[PET-OMAD-S (machine-learned potential)] Na₄TiP₂O₉ (space group Cmme), +2% uniaxial deformation along [001]: E_strain = 1.235 meV per atom, uniaxial stress (tension positive) = 1.592 GPa
[PBEsol] Ga₃Al₂Sb₅ (space group R3m), +3% uniaxial deformation along [11̄00]: E_strain = 6.135 meV per atom, uniaxial stress (tension positive) = 2.306 GPa
[SevenNet-0 (machine-learned potential)] CuSn (space group P6/mmm), biaxial ε_∥ = +1.2%, (0001) plane: E_strain = 1.682 meV per atom, ⟨σ_∥⟩ (tension positive) = 1.105 GPa
[PBE] rutile TiO2 (space group P42/mnm), -1.5% biaxial strain in the (001) plane: E_strain = 5.550 meV per atom, ⟨σ_∥⟩ (tension positive) = -5.331 GPa
[SevenNet-l3i5 (machine-learned potential)] In3Ga2As2Sb3 (space group Cm), +0.75% uniaxial strain along [100]: E_strain = 0.282 meV per atom, uniaxial stress (tension positive) = 0.389 GPa
[PBE] KLiSe (space group P4/nmm), +1.6% uniaxial strain along [100]: E_strain = 0.781 meV per atom, uniaxial stress (tension positive) = 0.633 GPa
[PBEsol] CdZn3S3Se (space group Pm), +0.5% biaxial strain in the (001) plane: E_strain = 0.291 meV per atom, ⟨σ_∥⟩ (tension positive) = 0.572 GPa
[vdW-DF-cx] 2H-SiGe, biaxial ε_∥ = +2.4%, (0001) plane: E_strain = 14.42 meV per atom, ⟨σ_∥⟩ (tension positive) = 4.210 GPa
[PET-OMat-S (machine-learned potential)] C (space group Fd-3m), +0.5% biaxial strain in the (111) plane: E_strain = 1.040 meV per atom, ⟨σ_∥⟩ (tension positive) = 5.828 GPa
[PET-OMat-S (machine-learned potential)] RuCo₂NiSi₈ (space group Cm), uniaxial ε_[001] = +2%, ε_⊥ = 0: E_strain = 3.586 meV per atom, uniaxial stress (tension positive) = 4.069 GPa
[PET-MAD-S 1.6 (machine-learned potential)] gamma-WO₃, [100]–[010] shear strain: +3.6%: E_strain = 2.207 meV per atom, shearing stress = 1.585 GPa
[SevenNet-l3i5 (machine-learned potential)] CdMnSeTe (space group Cm), -0.75% uniaxial strain along [100]: E_strain = 0.168 meV per atom, uniaxial stress (tension positive) = -0.237 GPa